Simulation summary

At the HSE06 level, Y4Ga2Sn3Ge (space group No. 8) shows a volume of 24.5 Å³/atom.

According to HSE06+D3, OsHBr2Cl4 (space group No. 12) has a volume of 27.1 Å³/atom.

At the r2SCAN level, Ta3MoGa2C2 (space group No. 156) shows a volume of 14.0 Å³/atom.

At the HSE06 level, La3Y5O12 (space group No. 6) shows a volume of 13.9 Å³/atom.

According to HSE06, Hf2TiN2 (space group No. 12) has a volume of 13.0 Å³/atom.

At the PBEsol level, MgCd3HgSeTe4 (space group P1) shows a volume of 32.8 Å³/atom.

At the BEEF-vdW level, NbV3Cr2Co2 (space group No. 107) shows a volume of 12.9 Å³/atom.

According to SevenNet-l3i5 (machine-learned potential), ordered Hf0.25Zr0.75O2 (space group No. 121) has a volume of 11.6 Å³/atom.

According to r2SCAN+D3(BJ)-ATM, Ga2NP (space group Pmc21) has a volume of 15.3 Å³/atom.

According to HSE06+D3, ZrSnS2Se2 (space group No. 12) has a volume of 25.3 Å³/atom.

At the r2SCAN level, WPt3Ag2 (space group P4/mmm) shows a volume of 16.0 Å³/atom.

At the PBEsol level, GeSiO4 (space group Cmmm) shows a volume of 8.6 Å³/atom.